Simulation summary

Q: What does transition-state theory on PBEsol with r²SCAN+rVV10's prefactor give for a single Ir adatom at a B-type step on Ir(111) with 50% Cu in the edge row, at every other site (remark: the same calculation in r2SCAN+rVV10 missed its lab check on barriers; the adatom is metastable, as it's lower once it enters or rearranges the surface; the added element's arrangement is assumed)?
A: The k_hop,down per path (T = 25 °C) is 2.2e-11 s⁻¹, the k_hop,down per path (T = 100 °C) is 9.4e-07 s⁻¹, the k_hop,down per path (T = 250 °C) is 0.18 s⁻¹ and the k_hop,down per path (T = 400 °C) is 150 s⁻¹.